r²SCAN predicts that Mg segregant at the Σ11 (332)[1-10] STGB in fcc Al (substituting for Al 1.7 Å from the boundary plane, one solute atom per 1.12 nm²) (remark: this method missed its lab check) has a ΔE$_{seg}$ (bulk Al substitutional reference, negative = exothermic segregation) of -0.01 eV.